DFT results

Within PBEsol, the (111) surface plane of antifluorite diberyllium boride (15.8 Å thick) is found to have a N(E) within ~0.2 eV of EF of 0.321 states/eV per atom.
Within PBE, an O-on-N substitution (O_N) (site 1 of 2) in beta-silicon nitride (1 out of 16) is found to have a substitutional energy of 1.03 eV.
The (010) surface of SiO2 in Pna21 (14.3 Å film) was studied in PBE, where its ionization potential (IP) equals 8.05 eV. In the lab, SiO2 (amorphous) shows an ionisation energy of 9.4 eV.
Within PBEsol, a Sb-on-Si substitution (Sb_Si) (site 1 of 2) in tetragonal HfZrSi2O8 in I-4m2 (1 out of 6) is found to have a substitutional energy of 7.33 eV.
W2C in P-31m was studied in vdW-DF-C09, where its N(E) within ~0.4 eV of EF equals 0.578 states/eV per atom.
The (100) surface of HfTiN in Cmmm (10.4 Å film) was studied in SevenNet-l3i5 (machine-learned potential), where its surface energy equals 1.46 J/m2.
Cu2TlTe2 in I4/mmm was studied in r2SCAN, where its N(E) within ~0.4 eV of EF equals 0.358 states/eV per atom.
Within r2SCAN, a neutral Hf-on-Zr antisite in HfZr2TiO8 in C222 (36-atom cell, from the pure elements) (remark: doubtful) is found to have a formation energy of -0.21 eV.
Within PBEsol, GaSe in P63/mmc (remark: doubtful) is found to have a Fermi velocity averaged over the Fermi surface of 6.800 10⁵ m/s.
A neutral Si-site vacancy (V_Si) (site 2 of 4) in trigonal Sn2Si4C3Ge3 in P3m1 (36-atom supercell) was studied in PBEsol, where its N(E) within ~0.4 eV of EF equals 0.184 states/eV per atom.
Within MACE-MPA-0 (machine-learned potential), the (110) surface plane of cubic NiAg in Pm-3m (8.5 Å thick) is found to have a surface energy of 0.92 J/m2.
Within PBEsol, a neutral As-site vacancy (V_As) in rhombohedral B2AsSb in R3m (28-atom supercell) is found to have a total magnetization of the cell of 1 μ_B and a largest local spin magnetic moment μ_spin of 0.147 μ_B.
ilmenite-type magnesium titanate was studied in PBEsol, where its unit-cell edge length a equals 5.052 Å, its cell length c equals 13.87 Å, its volumetric mass density equals 3.906 g cm⁻³, its mean distance to the closest neighbouring atom equals 1.900 Å and its shortest interatomic distance equals 1.863 Å. Measurements on it find a = 5.052, c = 13.893 Å (ilmenite, 298 K) and a density of 3.895 g/cm³ (geikielite).
Within r2SCAN+rVV10, the (11-20) surface plane of hexagonal RuPt in P-6m2 (9.6 Å thick) is found to have a N(E) within ~0.2 eV of EF of 1.436 states/eV per atom.
A neutral Y vacancy in YSc2N3 in C2/m (24-atom cell, from the pure elements) was studied in PET-OMat-S (machine-learned potential), where its formation energy equals 8.75 eV.
A Ga-on-Si substitution (Ga_Si) (site 2 of 2) in rhombohedral MgZnSi2O6 in R3 (with 7.14% gallium) was studied in PBE, where its computed largest Eg near the Fermi energy equals 4.122 eV and its computed ε(lowest unoccupied) − ε(highest occupied) equals 0.000 eV.
rhombohedral AuCrO2 in R-3m was studied in vdW-DF-C09, where its net magnetization equals 0.75 Bohr magnetons per atom.
The (010) surface plane of orthorhombic Mg2CdO3 in Immm (4.5 Å thick) was studied in PBE, where its electron affinity equals 3.41 eV.
Within PBEsol, a neutral P-site vacancy (V_P) in trigonal Ga2Al2N3P in P3m1 (32-atom supercell) is found to have a N(E) within ~0.4 eV of EF of 0.115 states/eV per atom.
Within r2SCAN, the (001) surface plane of cubic tantalum hemicarbide in Fd-3m (8.8 Å thick) is found to have a surface energy of 2.44 J/m2.
Within r2SCAN, a neutral Se vacancy (next to 3 Cd and 1 Zn) in CdZnSeTe in Cm (24-atom cell) is found to have an avg. 1NN radial relaxation around the defect (+ outward, − inward) of -0.213 Å and a maximum host-atom displacement of 0.928 Å.
SnZnSe2 in R3m was studied in HSE06@PBE, where its computed band gap equals 0.75 eV.
Within PBE, InGaSb2 in Cm is found to have a wavenumber of the lowest-lying optical phonon at the Brillouin zone centre (negative if imaginary) of 39.01 cm⁻¹.
Within SevenNet-0 (machine-learned potential), trigonal MgCd2Te3 in P3m1 is found to have a formation energy from the elements of -0.63 eV/atom.